First-principles data

Task: estimate the r²SCAN result for Zn7PdLa2 (space group P-4m2).
Answer: C11 118 GPa, C12 49.3 GPa, C13 71.8 GPa, C33 94.1 GPa, C44 21.3 GPa and C66 15.3 GPa

Task: estimate the r²SCAN result for Sn3Ag3Sc2 (space group Pmmm).
Answer: C44 29.5 GPa, C55 46.5 GPa and C66 38.1 GPa